DFT results

r2SCAN meta-GGA gives aluminium orthophosphate-31 (#148) a stiffness matrix element C11 of 41.6 GPa, a stiffness matrix element C12 of 20.7 GPa, a stiffness matrix element C13 of -2.8 GPa, a stiffness matrix element C33 of 52.9 GPa, a stiffness matrix element C44 of 19.9 GPa and a stiffness matrix element C14 of 8.7 GPa.
r²SCAN+U gives cubic Mn3B7O13I boracite a stiffness matrix element C11 of 314 GPa, a stiffness matrix element C12 of 81.9 GPa and a stiffness matrix element C44 of 75.1 GPa.